{"formula": "tetragonal DyNi2Si2", "sg": "I4/mmm", "xc": "r2SCAN", "net moment [μB per atom]": 0.98}
{"formula": "hexagonal Ti2NiAl3", "sg": "P63/mmc", "case": "(10-10) surface, 8.8 Å thick", "xc": "r2SCAN", "net moment [μB per atom]": 0.42}